Computed values

Calculations on a Ba–vacancy defect pair (Ba_Hf–V_O) in monoclinic HfO2 (O sublattice position coordinated by 3 Hf atoms, mean separation 2.08 Å, total spin magnetization 0 μB (charge state -2), 1 μB (charge state -3)) with r²SCAN (remark: a lower electronic state was found; one charge would lose its carrier to a band; the host also self-traps holes; such values missed their lab check) yield a free-to-bound emission linewidth at 0 K (hole capture in charge state -3) of 0.47 eV.